Simulation summary

Compound  Space group  Theory  Result
KMgNiO6I  P312  r²SCAN  net magnetic moment 0.20 μB per atom
Ni5Ba2Ge4  C2/m  PBEsol  calculated band gap 0.00 eV